| Formula | Symmetry | System | Functional | Remark | Result |
|---|---|---|---|---|---|
| VSnPtS6 | Cm | - | vdW-DF-cx | - | density of states within about 0.2 eV of the Fermi level 0.447 states/eV per atom; spin polarisation near the Fermi level 88.90 %; largest spin moment on one atom 1.179 μB |
| LiH4PCO3 | P2_1/c | +2.4% [010] uniaxial strain, lateral dimensions fixed | r2SCAN+D3(BJ) | doubtful | hole mass (harmonic mean over directions) 3.979 m_e |
| YRh2B2C | I4/mmm | - | DFT-PBEsol | - | volume 12.0 Å³/atom |
| Hg2Mg2S3Te | Cm | - | SevenNet-l3i5 (machine-learned potential) | - | shear modulus (Hill average) 14.85 GPa; Young's modulus (Hill average) 39.99 GPa; Poisson's ratio (Hill average) 0.347; longitudinal speed of sound in a polycrystal 3.529 km/s; transverse speed of sound in a polycrystal 1.709 km/s; elastic Debye temperature 189.4 K |